Calculated properties

| crystal | case | functional | remark | result |
|---|---|---|---|---|
| Si-Si bond-breaking attack of OH⁻(aq) on the SiH₂(SiH₃)-SiH₃ cluster model of silicon | 6 additional explicit water molecules, 1 M etchant, associative mechanism | LC-ωPBE-D3(BJ)/SMD//B3LYP-D4 | this method missed its lab check; the change with temperature is unreliable | log10 of the Eyring rate per bond in s⁻¹ (80 °C, 1 mol/L of etchant) 0.7 |
| single In adatom on clean MgO(100) | - | transition-state theory on r2SCAN+rVV10 | this method missed its lab check on barriers; the search for paths was incomplete; only a scale, as the barrier is under 3 kT | rate per path of hopping in the easiest direction (25 °C) 1.6e+11 s⁻¹; rate per path of hopping in the easiest direction (100 °C) 2.2e+11 s⁻¹; rate per path of hopping in the easiest direction (250 °C) 3.1e+11 s⁻¹; rate per path of hopping in the easiest direction (400 °C) 3.9e+11 s⁻¹ |